Compound & Case & Method & Remark & Transition level above valence band of amorphous InGaZnO4 (+3/+1) [eV] \\
\hline
an O vacancy with added H near the interface of amorphous SiO2 on amorphous InGaZnO4 & 6.3 Å into the amorphous InGaZnO4 from interface 2 & TASK & one site in one model; the glass itself may hold the carrier; the passivant doesn't stay bonded at the defect; an unsure charge correction; the same calculation in HSE06 missed its lab check & 1.99 \\